NaLi2NbSi4O12 (C2) was studied in hybrid DFT (HSE06), where its calculated band gap equals 6.05 eV.